DFT results

* F2 adsorbed on bare Co(0001), coverage 1.19 per nm², reacted: split into 2 × F (on Co), 1 F-F bond opened: rev-vdW-DF2 minimum F-Co distance between adsorbate F and surface Co 2.02 Å